{"compound": "Co2Cs2O5", "space_group": "Cmce, orthorhombic", "method": "r²SCAN", "enthalpy of formation [eV per atom]": -1.33}